Simulation summary

Compound; Case; Method; Remark; Infrared intensity (per cell, field normal to the surface) [km/mol]
clean Si(001)-(2×1) surface; band of the umbrella of GeH3 bonded to Ge (one mode per cell) at the reacting site after the step GeH4(g) → GeH3* + H* (at neighbouring atoms of two dimers in one row (bare Ge and bare Ge)), A_cell = 2.4 nm²; DFT-PBEsol; "not checked against measurements; the product may have lower forms"; 110
α-cristobalite SiO2(101) with 4.9 single silanols per nm²; band of the O-H stretch of hydrogen-bonded OH bonded to Si (one mode per cell) at the reacting site after the step Hf-O-H* + HfCl4 → Hf-O-HfCl3* + HCl (earlier: HfCl4 binds at O-H and loses Cl as HCl, then H2O replaces the grafted group's Cl with OH, releasing HCl (three times)), 1.6 nm² cell; DFT-PBEsol; "not checked against measurements; the product may have lower forms"; 180